We ran RPBE//rev-vdW-DF2 on the bond-breaking step CH3CH2I* → C2H5* + iodine adatom on rhodium (111) with a preadsorbed PF3 density of 3.0 nm⁻² (in-plane cell area 1.01 nm²) and found that its activation energy from the adsorbed reactant is 0.87 eV, its activation energy of the reverse reaction from the separately adsorbed products is 1.88 eV and its change in apparent activation energy relative to the clean surface, both measured from the gas phase is 0.48 eV.
We ran RPBE//rev-vdW-DF2 on the decomposition of HCOOH* into CHOH* and O* over Ru(0001) with MeCp preadsorbed at 1.9 × 10¹⁴ cm⁻² (in-plane cell area 1.59 nm²) and found that its activation energy from the adsorbed reactant is 0.95 eV.